Relaxed structures from a DFT study of Ta on Fe's site at the 1/2⟨111⟩ screw dislocation in Fe (Im-3m)

They can include metastable forms and reference structures, such as a clean host or a free molecule. Learned potentials proposed many of the starting structures, and made any amorphous part.

The defect in the dipole's cell (Fe404Ta, net moment 918.2 μB), relaxed in RPBE with the first 222 atoms held:
405
Lattice="17.6012 -18.291 1.1845 17.6012 18.291 -1.1845 0 0 7.4357" pbc="T T T"
Fe 10.001 9.145 -0.533
Fe 13.5 7.113 -0.365
Fe 20.51 7.128 -0.298
Fe 16.994 9.142 -0.29
Fe 20.509 11.158 -0.287
Fe 16.999 5.085 -0.235
Fe 17.034 1.014 -0.053
Fe 20.507 15.203 -0.15
Fe 5.326 5.087 -0.002
Fe 13.578 -1.058 0.101
Fe 8.832 3.096 0.226
Fe 8.832 7.13 0.232
Fe 4.082 -1.06 0.307
Fe 10.033 -3.1 0.448
Fe 12.335 9.144 0.402
Fe 10.02 -7.131 0.517
Fe 12.337 5.082 0.456
Fe 15.829 7.112 0.529
Fe 19.336 9.142 0.537
Fe 22.871 11.155 0.459
Fe 7.635 1 0.646
Fe 19.336 5.101 0.588
Fe 19.335 13.184 0.61
Fe 4.149 3.038 0.658
Fe 15.845 3.043 0.66
Fe 6.449 -5.12 0.797
Fe 12.371 0.982 0.752
Fe 15.905 -1.037 0.896
Fe 19.419 -3.043 0.995
Fe 6.41 -1.088 1.049
Fe 7.658 5.109 0.974
Fe 19.435 -11.172 1.117
Fe 19.435 -7.112 1.126
Fe 15.928 -5.101 1.067
Fe 12.411 -3.106 1.088
Fe 12.393 -7.132 1.207
Fe 11.17 7.123 1.181
Fe 22.929 -9.143 1.254
Fe 11.175 3.049 1.299
Fe 14.663 9.142 1.315
Fe 21.691 9.143 1.312
Fe 8.831 -5.116 1.43
Fe 8.832 -1.082 1.44
Fe 14.667 5.076 1.375
Fe 18.164 7.119 1.379
Fe 18.164 11.166 1.39
Fe 21.682 13.169 1.386
Fe 18.175 3.062 1.495
Fe 14.706 0.994 1.598
Fe 6.487 3.052 1.626
Fe 18.229 -1.014 1.708
Fe 5.251 -3.109 1.784
Fe 14.756 -3.084 1.84
Fe 11.251 -1.086 1.834
Fe 18.27 -9.142 1.946
Fe 18.265 -5.085 1.89
Fe 10.001 9.145 1.945
Fe 21.764 -11.173 2.012
Fe 14.754 -7.127 1.953
Fe 21.764 -7.112 2.022
Fe 10.005 5.107 1.962
Fe 11.213 -5.118 2.063
Fe 13.5 7.113 2.113
Fe 25.263 -9.144 2.189
Fe 5.29 0.982 2.15
Fe 16.999 5.085 2.244
Fe 20.51 7.128 2.181
Fe 16.994 9.142 2.188
Fe 20.509 11.158 2.192
Fe 7.643 -7.132 2.333
Fe 10.025 0.998 2.265
Fe 13.513 3.035 2.261
Fe 20.507 15.203 2.328
Fe 7.629 -3.101 2.423
Fe 17.034 1.014 2.425
Fe 5.326 5.086 2.477
Fe 17.088 -3.061 2.639
Fe 13.578 -1.058 2.58
Fe 20.597 -13.209 2.74
Fe 8.832 3.096 2.705
Fe 8.832 7.13 2.711
Fe 20.601 -9.142 2.82
Fe 17.1 -7.119 2.755
Fe 13.581 -5.117 2.77
Fe 20.597 -5.076 2.76
Fe 4.082 -1.06 2.785
Fe 24.094 -11.165 2.946
Fe 10.033 -3.1 2.927
Fe 12.337 5.082 2.934
Fe 12.335 9.143 2.881
Fe 22.871 11.155 2.938
Fe 10.02 -7.131 2.995
Fe 15.829 7.112 3.008
Fe 19.336 9.142 3.016
Fe 7.635 1 3.124
Fe 4.149 3.038 3.136
Fe 15.845 3.043 3.138
Fe 19.336 5.101 3.067
Fe 19.335 13.184 3.089
Fe 12.371 0.982 3.231
Fe 6.449 -5.12 3.276
Fe 15.905 -1.037 3.375
Fe 15.928 -5.101 3.546
Fe 19.419 -3.043 3.475
Fe 6.41 -1.088 3.527
Fe 7.658 5.109 3.453
Fe 19.435 -11.172 3.595
Fe 19.435 -7.112 3.605
Fe 12.411 -3.106 3.567
Fe 22.929 -9.143 3.732
Fe 12.393 -7.132 3.685
Fe 11.17 7.123 3.659
Fe 11.175 3.049 3.777
Fe 14.663 9.142 3.793
Fe 21.691 9.143 3.791
Fe 8.831 -5.116 3.909
Fe 8.831 -1.082 3.919
Fe 14.667 5.076 3.853
Fe 18.164 7.119 3.858
Fe 18.164 11.166 3.868
Fe 21.682 13.169 3.865
Fe 18.175 3.062 3.973
Fe 14.706 0.994 4.076
Fe 6.487 3.052 4.104
Fe 18.229 -1.014 4.188
Fe 5.251 -3.109 4.263
Fe 14.755 -3.084 4.319
Fe 11.251 -1.086 4.313
Fe 18.27 -9.142 4.425
Fe 14.754 -7.127 4.431
Fe 18.265 -5.085 4.37
Fe 10.005 5.107 4.44
Fe 10.001 9.145 4.424
Fe 21.764 -11.173 4.492
Fe 21.764 -7.112 4.5
Fe 11.213 -5.118 4.542
Fe 5.29 0.982 4.629
Fe 13.5 7.113 4.592
Fe 25.263 -9.144 4.668
Fe 10.025 0.998 4.744
Fe 13.513 3.035 4.74
Fe 16.999 5.085 4.722
Fe 20.51 7.128 4.66
Fe 16.994 9.142 4.667
Fe 20.509 11.158 4.67
Fe 7.643 -7.132 4.812
Fe 20.507 15.203 4.807
Fe 7.629 -3.101 4.901
Fe 17.034 1.014 4.904
Fe 5.326 5.087 4.956
Fe 17.088 -3.061 5.119
Fe 13.578 -1.058 5.058
Fe 20.597 -13.209 5.218
Fe 17.1 -7.119 5.234
Fe 13.581 -5.117 5.249
Fe 20.597 -5.076 5.237
Fe 8.832 3.096 5.183
Fe 8.832 7.13 5.19
Fe 20.601 -9.142 5.298
Fe 4.082 -1.06 5.263
Fe 24.094 -11.165 5.425
Fe 10.033 -3.1 5.405
Fe 12.337 5.082 5.413
Fe 12.335 9.144 5.36
Fe 22.871 11.155 5.416
Fe 10.02 -7.131 5.474
Fe 19.336 5.101 5.546
Fe 15.829 7.112 5.486
Fe 19.336 9.142 5.494
Fe 7.635 1 5.603
Fe 4.149 3.038 5.614
Fe 15.845 3.043 5.617
Fe 19.335 13.184 5.568
Fe 12.371 0.982 5.71
Fe 6.449 -5.12 5.755
Fe 15.905 -1.037 5.853
Fe 7.658 5.109 5.932
Fe 15.928 -5.101 6.024
Fe 12.411 -3.106 6.045
Fe 19.419 -3.043 5.954
Fe 6.41 -1.088 6.005
Fe 19.435 -11.172 6.074
Fe 19.435 -7.112 6.084
Fe 11.17 7.123 6.138
Fe 22.929 -9.143 6.211
Fe 12.393 -7.132 6.164
Fe 11.175 3.049 6.256
Fe 14.667 5.076 6.332
Fe 18.164 7.119 6.337
Fe 14.663 9.142 6.272
Fe 21.691 9.143 6.27
Fe 18.164 11.166 6.347
Fe 21.682 13.169 6.343
Fe 8.831 -5.116 6.387
Fe 8.831 -1.082 6.398
Fe 18.175 3.062 6.452
Fe 14.706 0.994 6.555
Fe 6.487 3.052 6.583
Fe 5.251 -3.109 6.742
Fe 18.229 -1.014 6.666
Fe 18.265 -5.085 6.848
Fe 14.755 -3.084 6.796
Fe 11.251 -1.086 6.792
Fe 18.27 -9.142 6.903
Fe 14.754 -7.127 6.91
Fe 10.005 5.107 6.919
Fe 21.764 -11.173 6.969
Fe 21.764 -7.112 6.978
Fe 11.213 -5.118 7.021
Fe 25.263 -9.144 7.146
Fe 5.29 0.982 7.108
Fe 10.025 0.998 7.223
Fe 13.513 3.035 7.219
Fe 7.643 -7.132 7.291
Fe 7.629 -3.101 7.38
Fe 17.088 -3.061 7.596
Fe 20.597 -13.209 7.696
Fe 17.1 -7.119 7.711
Fe 13.581 -5.117 7.726
Fe 20.597 -5.076 7.716
Fe 20.601 -9.142 7.776
Fe 24.094 -11.165 7.903
Fe 18.178 15.224 -0.951
Fe 24.057 9.147 -0.443
Fe 13.502 11.17 -0.359
Fe 20.503 3.086 -0.185
Fe 17.001 13.198 -0.215
Fe 30.036 3.151 -0.145
Fe 17.04 17.273 -0.007
Fe 26.424 5.127 0.234
Fe 32.312 -1.002 0.345
Fe 26.305 1.08 0.292
Fe 24.082 -3.053 0.355
Fe 24.092 -7.125 0.476
Fe 22.869 7.135 0.451
Fe 15.831 11.17 0.538
Ta 28.804 1.061 0.603
Fe 22.84 3.112 0.57
Fe 27.605 -5.123 0.68
Fe 15.849 15.239 0.69
Fe 19.355 1.037 0.759
Fe 27.566 -1.103 0.945
Fe 22.885 -0.986 0.905
Fe 28.811 5.127 0.863
Fe 15.936 -13.179 1.043
Fe 31.119 -3.051 0.989
Fe 15.93 -9.139 1.117
Fe 25.241 7.137 1.143
Fe 12.393 -11.15 1.197
Fe 22.925 -5.084 1.201
Fe 25.205 3.117 1.224
Fe 11.17 11.162 1.188
Fe 2.96 0.995 1.306
Fe 8.831 -9.143 1.422
Fe 26.431 -7.135 1.425
Fe 26.412 -3.133 1.433
Fe 31.229 1.058 1.363
Fe 21.679 5.121 1.366
Fe 14.671 13.203 1.391
Fe 18.178 15.224 1.528
Fe 21.68 1.059 1.553
Fe 18.235 -17.276 1.663
Fe 29.941 -5.096 1.653
Fe 14.767 -15.198 1.805
Fe 27.598 3.138 1.751
Fe 27.62 7.138 1.804
Fe 18.269 -13.198 1.869
Fe 14.757 -11.153 1.939
Fe 21.749 -3.036 1.874
Fe 25.228 -1.004 1.873
Fe 1.76 -1.039 1.992
Fe 29.98 -1.012 1.973
Fe 24.057 9.147 2.035
Fe 11.206 -9.142 2.101
Fe 33.528 1.038 2.148
Fe 24.041 5.127 2.077
Fe 13.501 11.17 2.12
Fe 25.25 -5.123 2.179
Fe 24.012 1.086 2.299
Fe 20.506 3.084 2.294
Fe 30.016 3.12 2.349
Fe 17.001 13.198 2.263
Fe 28.778 -3.071 2.495
Fe 20.557 -0.995 2.537
Fe 17.04 17.274 2.472
Fe 17.097 -15.223 2.606
Fe 13.586 -13.163 2.746
Fe 17.102 -11.163 2.743
Fe 26.425 1.091 2.75
Fe 26.421 5.133 2.717
Fe 13.574 -9.141 2.821
Fe 24.088 -3.051 2.836
Fe 32.315 -1.002 2.824
Fe 22.868 7.137 2.93
Fe 24.092 -7.126 2.956
Fe 22.85 3.107 3.047
Fe 15.831 11.17 3.016
Fe 28.867 1.108 3.135
Fe 27.603 -5.115 3.159
Fe 19.358 1.036 3.238
Fe 15.85 15.239 3.168
Fe 28.814 5.129 3.343
Fe 19.423 -15.243 3.441
Fe 22.893 -0.982 3.384
Fe 27.636 -1.007 3.429
Fe 15.933 -13.181 3.522
Fe 31.121 -3.05 3.466
Fe 15.93 -9.14 3.596
Fe 25.238 7.14 3.623
Fe 12.394 -11.151 3.675
Fe 22.926 -5.083 3.68
Fe 25.225 3.108 3.702
Fe 11.17 11.163 3.666
Fe 2.96 0.995 3.785
Fe 31.198 1.061 3.828
Fe 21.681 5.118 3.844
Fe 8.831 -9.142 3.9
Fe 26.431 -7.133 3.904
Fe 26.434 -3.093 3.909
Fe 14.673 13.2 3.868
Fe 21.684 1.059 4.031
Fe 18.178 15.225 4.006
Fe 18.243 -17.275 4.144
Fe 29.94 -5.094 4.131
Fe 27.628 3.116 4.214
Fe 14.762 -15.199 4.284
Fe 18.268 -13.199 4.348
Fe 25.249 -0.991 4.346
Fe 27.619 7.138 4.283
Fe 14.758 -11.152 4.418
Fe 21.751 -3.034 4.352
Fe 29.985 -0.996 4.438
Fe 1.761 -1.039 4.471
Fe 24.057 9.148 4.514
Fe 11.206 -9.142 4.58
Fe 33.517 1.038 4.625
Fe 24.045 5.123 4.554
Fe 13.502 11.168 4.598
Fe 25.259 -5.107 4.654
Fe 17.002 13.198 4.742
Fe 24.017 1.086 4.778
Fe 20.505 3.084 4.772
Fe 30.022 3.122 4.825
Fe 28.781 -3.061 4.973
Fe 20.556 -0.995 5.014
Fe 17.039 17.274 4.95
Fe 17.094 -15.225 5.084
Fe 13.587 -13.161 5.221
Fe 17.103 -11.163 5.221
Fe 26.429 1.091 5.243
Fe 26.425 5.128 5.193
Fe 13.575 -9.139 5.299
Fe 24.089 -3.047 5.312
Fe 32.315 -1.001 5.301
Fe 24.093 -7.123 5.433
Fe 22.869 7.135 5.409
Fe 28.879 1.087 5.507
Fe 22.846 3.106 5.526
Fe 15.831 11.17 5.495
Fe 27.606 -5.112 5.637
Fe 15.85 15.24 5.647
Fe 19.354 1.037 5.715
Fe 28.813 5.13 5.819
Fe 19.423 -15.243 5.92
Fe 31.124 -3.056 5.942
Fe 22.889 -0.981 5.86
Fe 27.634 -1.01 5.921
Fe 15.933 -13.18 6.001
Fe 15.931 -9.139 6.074
Fe 25.24 7.137 6.1
Fe 11.171 11.16 6.144
Fe 12.395 -11.15 6.154
Fe 22.927 -5.082 6.157
Fe 25.214 3.111 6.18
Fe 2.959 0.995 6.263
Fe 31.194 1.057 6.304
Fe 21.68 5.119 6.322
Fe 14.671 13.204 6.348
Fe 8.831 -9.142 6.379
Fe 26.432 -7.131 6.382
Fe 26.432 -3.097 6.388
Fe 21.665 1.059 6.506
Fe 18.236 -17.276 6.62
Fe 29.941 -5.098 6.609
Fe 27.611 3.122 6.679
Fe 14.764 -15.201 6.761
Fe 18.268 -13.199 6.826
Fe 21.749 -3.035 6.829
Fe 25.227 -1.003 6.82
Fe 27.619 7.138 6.761
Fe 14.762 -11.146 6.894
Fe 1.76 -1.039 6.949
Fe 29.989 -1.031 6.902
Fe 24.043 5.126 7.033
Fe 11.206 -9.142 7.058
Fe 25.257 -5.11 7.131
Fe 33.515 1.038 7.1
Fe 23.969 1.086 7.253
Fe 28.779 -3.08 7.452
Fe 20.555 -0.995 7.494
Fe 17.094 -15.224 7.563
Fe 13.593 -13.151 7.698
Fe 17.104 -11.163 7.7
Fe 13.574 -9.14 7.778
Fe 19.422 -15.244 8.398

The defect in the dipole's cell (Fe404Ta, net moment 918.9 μB), relaxed in RPBE with the first 222 atoms held:
405
Lattice="17.6012 -18.291 1.1845 17.6012 18.291 -1.1845 0 0 7.4357" pbc="T T T"
Fe 18.175 15.226 -0.95
Fe 24.058 9.144 -0.445
Fe 20.51 7.128 -0.298
Fe 20.509 11.158 -0.287
Fe 20.508 3.084 -0.184
Fe 16.999 5.085 -0.235
Fe 16.999 13.2 -0.214
Fe 17.034 1.014 -0.053
Fe 30.013 3.109 -0.129
Fe 20.507 15.203 -0.15
Fe 17.035 17.276 -0.006
Fe 13.578 -1.058 0.101
Fe 26.432 1.082 0.217
Fe 26.433 5.116 0.225
Fe 4.082 -1.06 0.307
Fe 10.033 -3.1 0.448
Fe 32.308 -0.995 0.351
Fe 22.871 7.132 0.449
Fe 10.02 -7.131 0.517
Fe 19.336 9.142 0.537
Fe 22.871 11.155 0.459
Fe 28.854 1.088 0.607
Fe 22.853 3.106 0.568
Fe 19.336 5.101 0.588
Fe 19.335 13.184 0.61
Fe 15.845 3.043 0.66
Fe 15.845 15.245 0.694
Fe 6.449 -5.12 0.797
Fe 19.359 1.037 0.76
Fe 15.905 -1.037 0.896
Fe 28.815 5.121 0.858
Fe 15.929 -13.184 1.045
Fe 6.41 -1.088 1.049
Fe 15.928 -5.101 1.067
Fe 12.411 -3.106 1.088
Fe 25.244 7.131 1.139
Fe 12.393 -11.155 1.196
Fe 12.393 -7.132 1.207
Fe 25.231 3.1 1.208
Fe 31.182 1.061 1.349
Fe 21.691 9.143 1.312
Fe 8.831 -9.145 1.42
Fe 8.831 -5.116 1.43
Fe 8.832 -1.082 1.44
Fe 21.683 5.117 1.364
Fe 18.164 7.119 1.379
Fe 18.164 11.166 1.39
Fe 21.682 13.169 1.386
Fe 18.175 3.062 1.495
Fe 18.175 15.226 1.529
Fe 14.706 0.994 1.598
Fe 21.685 1.059 1.555
Fe 18.23 -17.275 1.661
Fe 18.229 -1.014 1.708
Fe 27.635 3.101 1.712
Fe 14.757 -15.203 1.806
Fe 5.251 -3.109 1.784
Fe 14.756 -3.084 1.84
Fe 11.251 -1.086 1.834
Fe 27.621 7.132 1.801
Fe 14.755 -11.157 1.942
Fe 14.754 -7.127 1.953
Fe 1.757 -1.038 1.991
Fe 24.058 9.144 2.033
Fe 11.206 -9.144 2.1
Fe 11.213 -5.118 2.063
Fe 33.507 1.039 2.143
Fe 24.051 5.118 2.071
Fe 16.999 5.085 2.244
Fe 20.51 7.128 2.181
Fe 20.509 11.158 2.192
Fe 7.643 -7.132 2.333
Fe 24.014 1.086 2.3
Fe 20.508 3.084 2.294
Fe 30.013 3.109 2.349
Fe 16.999 13.2 2.265
Fe 20.507 15.203 2.328
Fe 7.629 -3.101 2.423
Fe 17.034 1.014 2.425
Fe 17.035 17.276 2.473
Fe 17.089 -15.225 2.606
Fe 17.088 -3.061 2.639
Fe 13.578 -1.058 2.58
Fe 13.582 -13.169 2.748
Fe 26.433 1.082 2.696
Fe 26.433 5.116 2.704
Fe 13.573 -9.143 2.822
Fe 13.581 -5.117 2.77
Fe 4.082 -1.06 2.785
Fe 32.308 -0.995 2.83
Fe 10.033 -3.1 2.927
Fe 22.871 7.132 2.927
Fe 22.871 11.155 2.938
Fe 10.02 -7.131 2.995
Fe 22.853 3.106 3.046
Fe 19.336 9.142 3.016
Fe 28.854 1.088 3.085
Fe 15.845 3.043 3.138
Fe 19.336 5.101 3.067
Fe 19.335 13.184 3.089
Fe 19.359 1.037 3.239
Fe 15.845 15.245 3.172
Fe 6.449 -5.12 3.276
Fe 28.815 5.121 3.337
Fe 15.905 -1.037 3.375
Fe 15.929 -13.184 3.524
Fe 15.928 -5.101 3.546
Fe 6.41 -1.088 3.527
Fe 12.411 -3.106 3.567
Fe 25.244 7.131 3.617
Fe 12.393 -11.155 3.675
Fe 12.393 -7.132 3.685
Fe 25.231 3.1 3.686
Fe 31.182 1.061 3.827
Fe 21.683 5.117 3.843
Fe 21.691 9.143 3.791
Fe 8.831 -9.145 3.899
Fe 8.831 -5.116 3.909
Fe 8.831 -1.082 3.919
Fe 18.164 7.119 3.858
Fe 18.164 11.166 3.868
Fe 21.682 13.169 3.865
Fe 21.686 1.059 4.034
Fe 18.175 3.062 3.973
Fe 18.175 15.226 4.007
Fe 18.23 -17.275 4.14
Fe 14.706 0.994 4.076
Fe 18.229 -1.014 4.188
Fe 27.635 3.101 4.191
Fe 14.757 -15.203 4.284
Fe 5.251 -3.109 4.263
Fe 14.755 -3.084 4.319
Fe 11.251 -1.086 4.313
Fe 27.621 7.132 4.279
Fe 14.755 -11.157 4.421
Fe 14.754 -7.127 4.431
Fe 11.213 -5.118 4.542
Fe 1.757 -1.038 4.47
Fe 24.051 5.118 4.549
Fe 24.058 9.144 4.512
Fe 11.206 -9.144 4.579
Fe 33.507 1.039 4.621
Fe 16.999 5.085 4.722
Fe 20.51 7.128 4.66
Fe 20.509 11.158 4.67
Fe 16.999 13.2 4.744
Fe 7.643 -7.132 4.812
Fe 24.013 1.085 4.779
Fe 20.508 3.084 4.773
Fe 30.013 3.11 4.828
Fe 20.507 15.203 4.807
Fe 7.629 -3.101 4.901
Fe 17.034 1.014 4.904
Fe 17.035 17.276 4.952
Fe 17.089 -15.225 5.084
Fe 17.088 -3.061 5.119
Fe 13.578 -1.058 5.058
Fe 13.582 -13.169 5.227
Fe 13.581 -5.117 5.249
Fe 26.432 1.082 5.174
Fe 26.433 5.116 5.183
Fe 13.573 -9.143 5.3
Fe 4.082 -1.06 5.263
Fe 32.308 -0.995 5.308
Fe 10.033 -3.1 5.405
Fe 22.871 7.132 5.406
Fe 22.871 11.155 5.416
Fe 10.02 -7.131 5.474
Fe 22.853 3.106 5.525
Fe 19.336 5.101 5.546
Fe 19.336 9.142 5.494
Fe 28.854 1.088 5.564
Fe 15.845 3.043 5.617
Fe 19.335 13.184 5.568
Fe 19.359 1.037 5.717
Fe 15.845 15.244 5.651
Fe 6.449 -5.12 5.755
Fe 28.815 5.121 5.815
Fe 15.905 -1.037 5.853
Fe 15.929 -13.184 6.002
Fe 15.928 -5.101 6.024
Fe 12.411 -3.106 6.045
Fe 6.41 -1.088 6.005
Fe 25.244 7.131 6.096
Fe 12.393 -11.155 6.153
Fe 12.393 -7.132 6.164
Fe 25.231 3.1 6.165
Fe 31.182 1.061 6.306
Fe 21.683 5.117 6.322
Fe 18.164 7.119 6.337
Fe 21.691 9.143 6.27
Fe 18.164 11.166 6.347
Fe 21.682 13.169 6.343
Fe 8.831 -9.145 6.377
Fe 8.831 -5.116 6.387
Fe 8.831 -1.082 6.398
Fe 21.685 1.059 6.513
Fe 18.175 3.062 6.452
Fe 18.23 -17.275 6.618
Fe 14.706 0.994 6.555
Fe 5.251 -3.109 6.742
Fe 18.229 -1.014 6.666
Fe 27.635 3.101 6.669
Fe 14.757 -15.203 6.763
Fe 14.755 -3.084 6.796
Fe 11.251 -1.086 6.792
Fe 27.621 7.132 6.758
Fe 14.755 -11.157 6.899
Fe 14.754 -7.127 6.91
Fe 1.757 -1.038 6.949
Fe 11.213 -5.118 7.021
Fe 24.051 5.118 7.028
Fe 11.206 -9.144 7.057
Fe 33.507 1.039 7.1
Fe 7.643 -7.132 7.291
Fe 24.013 1.086 7.258
Fe 7.629 -3.101 7.38
Fe 17.089 -15.225 7.562
Fe 17.088 -3.061 7.596
Fe 13.582 -13.169 7.704
Fe 13.581 -5.117 7.726
Fe 13.573 -9.143 7.778
Fe 10.06 9.145 -0.508
Fe 13.509 7.109 -0.364
Fe 13.509 11.177 -0.356
Fe 16.999 9.142 -0.289
Fe 5.311 5.059 0.004
Fe 8.833 3.089 0.222
Fe 8.84 7.116 0.234
Fe 24.087 -3.035 0.355
Fe 12.359 9.143 0.41
Fe 24.061 -7.06 0.489
Fe 12.342 5.077 0.454
Fe 15.834 7.111 0.53
Fe 15.834 11.173 0.54
Fe 7.635 0.997 0.645
Fe 27.612 -5.098 0.678
Fe 4.14 3.022 0.661
Fe 12.373 0.98 0.751
Fe 22.891 -0.976 0.904
Fe 19.416 -3.039 0.996
Fe 31.118 -3.036 0.996
Fe 27.631 -0.997 1.008
Fe 7.658 5.098 0.973
Fe 19.428 -11.174 1.115
Fe 15.926 -9.142 1.117
Fe 19.428 -7.109 1.124
Fe 22.913 -5.053 1.205
Fe 11.181 7.118 1.182
Fe 11.18 11.17 1.189
Fe 22.908 -9.144 1.255
Fe 2.954 0.991 1.306
Fe 11.178 3.043 1.295
Fe 14.677 9.142 1.319
Fe 26.442 -7.116 1.425
Fe 26.434 -3.089 1.426
Fe 14.67 5.075 1.375
Fe 14.671 13.211 1.395
Fe 6.485 3.045 1.625
Fe 29.944 -5.082 1.655
Fe 18.263 -13.201 1.869
Fe 18.262 -9.141 1.942
Fe 18.262 -5.083 1.89
Fe 21.742 -3.018 1.877
Fe 25.24 -0.994 1.867
Fe 21.754 -11.179 2.011
Fe 21.754 -7.105 2.02
Fe 29.976 -0.98 1.982
Fe 10.01 5.099 1.955
Fe 10.015 9.145 1.951
Fe 13.508 7.111 2.114
Fe 13.508 11.175 2.122
Fe 25.267 -9.144 2.229
Fe 25.259 -5.095 2.172
Fe 5.288 0.978 2.152
Fe 16.999 9.142 2.189
Fe 10.027 0.993 2.264
Fe 13.517 3.031 2.259
Fe 28.781 -3.047 2.504
Fe 20.556 -0.989 2.539
Fe 5.322 5.079 2.48
Fe 20.591 -13.215 2.739
Fe 17.097 -11.166 2.742
Fe 8.834 3.089 2.7
Fe 8.838 7.12 2.705
Fe 20.589 -9.142 2.813
Fe 17.096 -7.118 2.753
Fe 20.592 -5.069 2.759
Fe 24.087 -3.041 2.835
Fe 24.089 -11.174 2.946
Fe 12.343 5.075 2.932
Fe 12.347 9.143 2.885
Fe 24.089 -7.112 2.954
Fe 15.833 7.111 3.009
Fe 15.833 11.173 3.019
Fe 7.636 0.997 3.124
Fe 4.146 3.033 3.138
Fe 27.612 -5.1 3.153
Fe 12.375 0.977 3.229
Fe 19.416 -15.247 3.442
Fe 22.892 -0.977 3.383
Fe 7.659 5.098 3.449
Fe 19.416 -3.039 3.476
Fe 31.119 -3.034 3.474
Fe 27.631 -0.996 3.487
Fe 19.428 -11.174 3.593
Fe 15.924 -9.142 3.595
Fe 19.427 -7.109 3.603
Fe 22.916 -9.143 3.722
Fe 22.923 -5.073 3.681
Fe 11.181 7.116 3.657
Fe 11.181 11.172 3.665
Fe 2.955 0.993 3.784
Fe 11.184 3.032 3.772
Fe 14.671 9.142 3.796
Fe 26.439 -7.119 3.896
Fe 26.435 -3.088 3.904
Fe 14.671 5.075 3.853
Fe 14.671 13.211 3.873
Fe 29.945 -5.079 4.133
Fe 6.486 3.046 4.103
Fe 18.263 -13.201 4.347
Fe 25.24 -0.995 4.346
Fe 18.255 -9.141 4.419
Fe 18.263 -5.083 4.369
Fe 21.748 -3.029 4.353
Fe 10.021 5.079 4.43
Fe 10.024 9.144 4.418
Fe 21.755 -11.177 4.487
Fe 21.755 -7.107 4.495
Fe 29.978 -0.977 4.46
Fe 25.259 -9.144 4.619
Fe 25.26 -5.096 4.648
Fe 5.289 0.98 4.63
Fe 13.508 7.11 4.592
Fe 13.508 11.176 4.6
Fe 10.027 0.992 4.744
Fe 13.517 3.031 4.738
Fe 16.998 9.142 4.668
Fe 28.787 -3.035 4.981
Fe 20.557 -0.992 5.017
Fe 5.321 5.077 4.955
Fe 20.592 -13.213 5.217
Fe 17.096 -11.166 5.221
Fe 17.096 -7.117 5.232
Fe 20.592 -5.071 5.237
Fe 8.834 3.082 5.179
Fe 8.867 7.068 5.17
Fe 20.576 -9.142 5.288
Fe 24.089 -3.041 5.313
Fe 24.086 -11.179 5.417
Fe 24.087 -7.108 5.425
Fe 12.345 5.075 5.411
Fe 12.348 9.143 5.361
Fe 15.833 7.111 5.487
Fe 15.833 11.173 5.497
Fe 27.623 -5.079 5.628
Fe 7.635 0.995 5.602
Fe 4.146 3.032 5.616
Fe 12.374 0.979 5.708
Fe 19.417 -15.246 5.92
Fe 22.892 -0.979 5.861
Fe 7.658 5.087 5.929
Fe 19.417 -3.04 5.954
Fe 31.119 -3.034 5.953
Fe 27.632 -0.994 5.966
Fe 19.426 -11.175 6.071
Fe 15.925 -9.142 6.074
Fe 19.426 -7.108 6.081
Fe 11.184 7.114 6.138
Fe 11.183 11.174 6.145
Fe 22.869 -9.143 6.182
Fe 22.923 -5.071 6.157
Fe 2.954 0.992 6.263
Fe 11.179 3.042 6.252
Fe 14.671 5.074 6.332
Fe 14.67 9.142 6.274
Fe 26.467 -7.068 6.362
Fe 26.435 -3.082 6.382
Fe 14.671 13.211 6.352
Fe 29.947 -5.079 6.613
Fe 6.484 3.039 6.581
Fe 18.262 -13.201 6.826
Fe 18.262 -5.083 6.847
Fe 21.748 -3.028 6.832
Fe 25.239 -0.992 6.824
Fe 18.263 -9.141 6.899
Fe 29.977 -0.979 6.939
Fe 10.011 5.096 6.915
Fe 21.751 -11.181 6.967
Fe 21.751 -7.103 6.975
Ta 25.263 -9.145 7.142
Fe 25.259 -5.085 7.127
Fe 5.288 0.977 7.108
Fe 10.026 0.995 7.222
Fe 13.515 3.032 7.217
Fe 28.781 -3.045 7.461
Fe 20.556 -0.99 7.495
Fe 20.589 -13.216 7.696
Fe 17.097 -11.165 7.7
Fe 17.097 -7.118 7.71
Fe 20.589 -5.069 7.716
Fe 20.589 -9.142 7.773
Fe 24.06 -11.227 7.918
Fe 19.416 -15.247 8.398
